r²SCAN gives RbKS (rubidium potassium sulfide) (Pnma) a mean atomic volume of 32.5 Å³ per atom.

r²SCAN predicts that Hf₆FeGa₂ intermetallic (P6̄2m) has a critical tensile strain εc at peak stress of 6 % and a σ_ideal (tension ∥ c) of 3.92 GPa.

r²SCAN predicts that CdAlAsSe (R3m) has a bulk modulus of 63 GPa.

r²SCAN predicts that the (100) surface plane of Hf₆NiAl₂ intermetallic (Ama2) (no spin) has a surface energy σ of 2.16 J m⁻².